crystal & symmetry & case & functional & remark & result \\
\hline
bare Ru(0001) surface & - & C atom (in CH3; bonded to 3 H, and to 3 Ru of the surface) of reacted AlHMe2 (split into CH4Al (on Ru) and CH3 (on Ru)), surface concentration Γ = 0.99 nm⁻² & r2SCAN+rVV10 & other products may be lower & shortest C–H bond 1.11 angstrom; C-H bond length (max) 1.12 angstrom; d$_{min}$(C_ads–Ru_surf) 2.26 angstrom; longest C–Ru(surf) bond length 2.31 angstrom; perpendicular height above the outermost heavy atom of the adsorbate-free substrate 1.7 angstrom \\
otherwise H-covered Si(001)-2×1 & - & band of the scissor of SiH2 bonded to Cl and Sn (one mode per cell) at the reacting site after the step SiH2Cl2(g) → SiH2Cl* + Cl* (at the two atoms of one dimer (bare Si and bare Sn)), 2.4 nm² cell & GGA-PBEsol & not checked against measurements; the product may have lower forms & infrared band strength per cell for out-of-plane polarisation 13 km/mol \\
amorphous InGaZnO$_4$ & - & O atom (neighbours Ga at 1.84 Å (which has 3 O), Zn at 1.95 Å (5 O), Zn at 1.98 Å (5 O); 2.53 Å from the defect) at an O vacancy (charge 0; the missing O was bonded to 1 In, 1 Ga and 2 Zn; nearest metals Ga at 1.5 Å, Zn at 1.7 Å, In at 2.3 Å, Zn at 2.6 Å and Zn at 3.3 Å), broadening width 1 eV, energies corrected to reproduce the experimental peak in ZnO & LAK with a full core hole on r2SCAN geometries & not checked against measurements; a learned potential made the glass & O K-edge XAS peak cross-section (1st of 5 peaks) 0.87 Mb; peak absorption cross section at the oxygen K edge (2nd peak out of 5) 0.87 Mb; σ$_{abs}$ at the 3rd of 5 O K-edge peaks 0.72 Mb; O K-edge XAS peak cross-section (peak 4 of 5) 0.64 Mb; O K-edge XAS peak cross-section (peak 5 of 5) 0.39 Mb \\
MnH(CO)$_4$⁺ → MnH(CO)$_3$⁺ + CO (gas phase) & - & - & ωB97M-V//ωB97X-D3(BJ) & not checked against measurements; far from the other functionals; a ground state's spin is unsure & dissociation energy at 0 K 0.39 eV \\
interfacial Al in the Mo(110)/Si$_3$N$_4$(0001) coincidence interface (beta polymorph of Si$_3$N$_4$) & - & areal solute density 1/1.05 nm⁻², commensurate 15:2 surface cells, θ = 19.5°, ε(Si$_3$N$_4$) = 3.6%, 1.5% & r²SCAN & this method missed its lab check; an idealized interface, with no sites tried inside the Si3N4; the fracture surfaces are metastable; may not be fully relaxed & Rice-Wang change in work of separation per solute atom, solute on the Mo fracture surface (negative if embrittling) -0.52 eV; solute-induced change in work of separation, with the solute on the Mo side after fracture -0.08 J/m^2 \\
Pca2₁ Hf$_{0.5}$Zr$_{0.5}$O$_2$ with 12.5% Ce on the cation sites & - & (111) film, ε$_{xx}$ = ε$_{yy}$ = 0%, single SQS cell (Hf$_{14}$Zr$_{14}$Ce$_4$O$_{64}$) & r2SCAN+rVV10 & - & volume per cation 34.54 Å^3; mean anion polar displacement (fluorite reference) 0.265 angstrom; mean biaxial stress (tension positive) 0.4 GPa \\
amorphous gallium zinc oxide (Ga:Zn = 1:5 in atomic ratio) with interstitial oxygen & - & site relaxing to a peroxide at q = 0, first O: d(O–Zn) = 1.93, 1.95 Å, second O: d(O–Zn) = 1.95 Å, d(O–Ga) = 1.98 Å & HISS & a learned potential made the glass; not checked against measurements, and a related check on crystals missed; a single hole may be bound too weakly; one site in one model & defect correlation energy U_eff -1.47 eV \\
amorphous SiO2 with 4.1 OH per nm² & - & reaction [CHO2]* + HfCp(NMe2)3 → NMe2* + [CHO2]Hf(C5H5)(NMe2)2 (HfCp(NMe2)3 = (cyclopentadienyl)tris(dimethylamido)hafnium) at a full inhibitor layer of HCOOH (bound by HCOOH + OH* → CHO2* + H2O; 4.1 per nm²), 1.45 nm² cell, gas at 10 Pa & transition-state theory on rev-vdW-DF2//r2SCAN+rVV10 & not checked against measurements; one patch of a glass that a learned potential made; the slab has a lower form; with estimated vibrations & log₁₀ of the net reaction rate per surface site (s⁻¹) at 150 °C, side reactions ignored -19.7; log₁₀ of the net reaction rate per surface site (s⁻¹) at 250 °C, side reactions ignored -17.1; log₁₀ of the net reaction rate per surface site (s⁻¹) at 350 °C, side reactions ignored -15.3 \\
Al substituting for Ru at the coincidence interface of RuAl(110) with N-terminated TiN(111) & - & Γ = 1/1.64 nm⁻² (antisite atoms), 13:21 surface-cell registry, azimuthal rotation 11.3°, TiN strained 1.7% and -1.2% & r²SCAN & not checked against measurements; an idealized interface, with no sites tried inside the TiN; the host has moments that may be an artifact & E$_{seg}$^FS, antisite from bulk RuAl to the RuAl fracture surface (negative = binding) -1.09 eV \\
an O vacancy holding one H in amorphous In-Ga-Zn oxide (In:Ga:Zn = 4:1:1) & - & mean over sites & HSE06 (relaxed in HSE06) + transition-state theory with r2SCAN prefactors & a learned potential made the glass; not checked against measurements; in r2SCAN it would probably ionise first at some sites & log10 k$_{hop}$(100 °C) in s⁻¹, minimum-E$_a$ H migration between metal cations, defect charge +1 -7.9; log10 k$_{hop}$(250 °C) in s⁻¹, minimum-E$_a$ H migration between metal cations, defect charge +1 -1.8; log10 k$_{hop}$(400 °C) in s⁻¹, minimum-E$_a$ H migration between metal cations, defect charge +1 1.6 \\
chlorine at the Σ5 (210)[001] symmetric tilt grain boundary in fcc iridium & - & 1 solute atom per 0.83 nm² & r²SCAN & only its sign was checked against measurements; the fracture surfaces are metastable & Rice-Wang ΔW$_{sep}$ per solute, most favorable free-surface site on either side of the fracture (< 0 embrittling) -5.25 eV; ΔW$_{sep}$ (solute at its lowest-energy fracture-surface site) -1.02 J/m^2 \\
free pair of neutral xenon and thallium atoms & - & vs. E$_{cm}$, classical scattering on the repulsive part of V(r), lowest state found & scalar-relativistic MP2 & not checked against measurements; less sure, as one determinant describes the pair poorly & momentum-transport cross section for collisions at 1000 eV 2.37 Å²; momentum-transport cross section for collisions at 3000 eV 1.32 Å² \\
L12 NbRu$_3$ & - & - & GGA-PBEsol & not checked against measurements & λ$_{ep}$ 0.752; transport lambda from the Eliashberg transport spectral function, 2∫α²_trF(ω)/ω dω 0.723; logarithmically averaged phonon energy ħω_log 18.1 meV \\
a free-standing (100) film of 6 cation layers cut from polar orthorhombic (Pca21) HfO2 & - & polar axis c, with 1 HF taken up on each face per 25 Å² cell & r2SCAN+rVV10 & not checked against measurements; sensitive to the arrangement of H; the k-mesh can miss a band edge & ionisation energy I (mean of top and bottom faces) 8.00 eV; EA (average of both surfaces) 3.05 eV; calculated band gap E$_g$ (counting any surface states) 4.94 eV \\
AlHCl$_2$/W(110) & - & - & detailed balance with unit sticking on RPBE//rev-vdW-DF2 & the same calculation in rev-vdW-DF2 missed its lab check on binding energies & common logarithm of the desorption rate coefficient k$_{des}$ in s⁻¹ at 200 °C -5.1; common logarithm of the desorption rate coefficient k$_{des}$ in s⁻¹ at 300 °C -1.3; common logarithm of the desorption rate coefficient k$_{des}$ in s⁻¹ at 400 °C 1.3 \\
amorphous In-Ga-Zn oxide (In:Ga:Zn = 3:1:1) & - & O atom (bonded to 3 In and 1 Ga; 3.73 Å from the defect) at an O vacancy holding one H (charge -1; as H on metal; the missing O was bonded to 2 In and 2 Zn; nearest metals Ga at 1.6 Å, In at 1.6 Å, Zn at 2.1 Å, Ga at 3.2 Å and Zn at 3.4 Å) & LAK on r2SCAN geometries & such values missed their lab check; a learned potential made the glass; it may ionize in a larger cell; metals trap two of the electrons, and in HSE06 such forms are almost never as stable as charge +1 & C_Q(¹⁷O) 3.15 MHz \\
amorphous In-Ga oxide (In:Ga = 1:1) & - & O atom (bonded to 3 In at 2.05 to 2.09 Å), defect-free, quenched sample 4 & r²SCAN & such values missed their lab check; a learned potential made the glass & C_Q(¹⁷O) 4.36 MHz; EFG asymmetry parameter η 0.30 \\
TiN(111), with a full layer of O in the places of the next N, and H on one O in three & - & surface O atom (bonded to H and 3 Ti; donating an H bond to O, donating an H bond to S; 0.1 Å below the adsorbate-free surface's top heavy atom) beside reacted MeSO3H (split into CH3O3S (with no bond to the surface) and H (on O)), coverage 1.08 per nm² & r2SCAN on r2SCAN+rVV10 geometries & an idealized termination; other products may be lower & ground-state Bader charge of O -1.34 e; Bader charge on core-ionised O, counting the hole's positive charge -0.84 e \\
fluorinated α-Al2O3(0001), with 15.3 F per nm² & - & reaction Al* + 3 F* + SiCl4(g) → Al vacancy + AlF2Cl(g) + SiFCl3(g) at a top Al atom (originally bonded to 3 O and 3 F), 1.37 nm² cell & rev-vdW-DF2//r2SCAN+rVV10 & r2SCAN+rVV10 missed its lab check on which materials etch & overall ΔE per removed atom 3.76 eV \\
gas-phase dissociative electron attachment e⁻ + VO(OiPr)3 → VO(OiPr)2⁻ + OiPr & - & - & ωB97M-V//ωB97X-D3(BJ) & not checked against measurements & thermochemical threshold at 0 K 2.19 eV \\
reaction W(C$_2$H$_4$)(CO)$_5$(g) → W(CO)$_5$(g) + C$_2$H$_4$(g) & - & - & r2SCAN-D4//ωB97X-D3(BJ) & not checked against measurements & BDE(0 K) 1.44 eV \\
gaseous SiCl3I⁻ & - & doublet, anion of: trichloroiodosilane & ωB97X-D3(BJ) & - & energy of zero-point vibrations 0.137 eV; harmonic frequency of the softest vibrational mode 70 cm⁻¹; highest harmonic frequency ω$_{max}$ 500 cm⁻¹ \\
gas-phase reaction [Ba(OEt)2]2 → 2 Ba(OEt)2 & - & - & a collision-limit estimate on PBE0-D3(BJ) & not checked against measurements & upper bound on log10(k∞/s⁻¹) at 200 °C -1.1; upper bound on log10(k∞/s⁻¹) at 300 °C 2.7; upper bound on log10(k∞/s⁻¹) at 400 °C 5.3 \\
Pca2₁ HfO$_2$ with 12.5% Ce on the cation sites & - & (001) film, ε$_{xx}$ = ε$_{yy}$ = +2%, single SQS cell (Hf$_{28}$Ce$_4$O$_{64}$) & r2SCAN+rVV10 & - & ECN(Ce) 6.7; mean interatomic distance from Ce to its bonded neighbors 2.283 angstrom; ECN(Hf) 6.6; mean interatomic distance from Hf to its bonded neighbors 2.146 angstrom; ECN(O) 3.3; mean interatomic distance from O to its bonded neighbors 2.158 angstrom \\
clean nickel (111) surface & - & ordered monolayer of the thiol C4H10S (R-SH → RS* + ½ H2, R = butyl), surface density 5.5 molecules per nm², 2 in each cell & rev-vdW-DF2 & not checked against measurements; uncertain by about 0.2 μB & spin moment of the ferromagnetic slab after coating minus that before -0.3 μB per molecule \\
Ni-Al compound Ni$_2$Al$_3$ & #164 & substitutional Cl (Cl_Ni) in the off-centre configuration & LAK + defect scattering theory & not checked against measurements & Δρ$_0$,avg/c in the dilute limit 30.6 μΩ cm per at.% \\
P21/c monoclinic phase of HfO$_2$ with Al dopants on 12.5% of cation sites and Ta co-dopants on 12.5% & - & no applied stress, one SQS realization with cell contents Hf$_{24}$Al$_4$Ta$_4$O$_{64}$ & HSE06 on r2SCAN+rVV10 geometries & not checked against measurements & calculated band gap E$_g$ (counting any defect levels) 5.01 eV \\
gaseous BCl2(NSi2H6)⁺ & - & doublet, cation of: dichloro(disilylamino)borane & ωB97X-D3(BJ) & - & center–ligand internuclear distance R(B–Cl) 1.715 angstrom; B–N distance 1.477 angstrom; ∠Cl–B–Cl 127 degrees; Cl–B–N valence angle 117 degrees \\
InGaZnO4 (R3m) with Si on 25% of the Zn sites (3.1×10²¹ cm⁻³) & - & crystal with Ga and Zn in separate layers, periodic array of neutral dopants, at the undoped r2SCAN lattice, no spin-orbit coupling & HSE06 on r2SCAN geometries & not checked against measurements & zone-folding-corrected Fermi velocity ratio v$_F$(doped)/v$_F$(undoped band) 0.99; Bloch character of the unfolded band at the Fermi energy 81 %; Si-derived fraction of the band at the Fermi level E$_F$ 1.5 %; Fermi-surface band character from the original atom on the dopant site, before substitution 2.0 % \\
gas-phase reaction TaCl4 → TaCl3 + Cl & - & - & optB88-vdW//PBE0-D3(BJ) & a ground state's spin is unsure & Δ$_r$H(298 K) 425.1 kJ mol⁻¹ \\
CH$_3$N(CH)CH$_3$(ads) → CH$_3$N(CH)CH$_2$(ads) + H(ads) on Ni-terminated δ-Ni$_2$Si(100) (axes b < a < c) & - & - & rev-vdW-DF2 & this method missed its lab check & forward barrier E$_a$,fwd, referenced to the adsorbed reactant 0.66 eV \\
amorphous phase of In-Ga-Zn-O with 2:1:2 cation stoichiometry & - & In atom (neighbours O at 2.13, 2.17, 2.18, 2.21, 2.21 and 2.24 Å; nearest metal Zn at 2.96 Å; 4.85 Å from the defect) at an O vacancy (charge +1; the missing O was bonded to 1 In and 3 Zn; nearest metals In at 2.2 Å, Zn at 2.2 Å, Zn at 2.3 Å, Zn at 2.5 Å and Zn at 3.7 Å) & r²SCAN & not checked against measurements; a learned potential made the glass; it may ionize in a larger cell; this method's Ga and In couplings were 30 to 70% too small in two measured radicals; the isotropic part lacks core polarization; this form is never the stable one in HSE06 & A$_{iso}$(¹¹⁵In) 124 MHz; smallest-magnitude eigenvalue of the In-115 hyperfine matrix 123 MHz; middle eigenvalue of the In-115 hyperfine matrix (ordered by magnitude) 124 MHz; ¹¹⁵In hyperfine interaction along the principal axis of strongest coupling 125 MHz \\